Formula, Space group, Theory, Remark, E_form [eV per atom]
iron cobalt palladium nitride (FeCo2PdN), "P4/mmm, no. 123", DFT-PBEsol, -, -0.13
intermetallic Ta3Mo4, "I4mm, no. 107", r²SCAN-L, doubtful: it includes the strain energy of another functional's geometry, -0.14
thorium copper arsenide (ThCu2As2), "P-3m1, no. 164", DFT-HSE06, doubtful: it includes the strain energy of another functional's geometry, -0.82
palladium indium tin antimonide (Pd6In2SnSb), "P-6m2, no. 187", PET-OMat-S (machine-learned potential), -, -0.42
intermetallic TaRh2, "Immm, no. 71", DFT-r2SCAN, -, -0.45
intermetallic SrMgZn2In2, "P-3m1, no. 164", MS1, -, -0.28
intermetallic Ti2FeIr, "P4/mmm, no. 123", WC, -, -0.66
SnPt3Te8, C2/m, rev-vdW-DF2, -, -0.32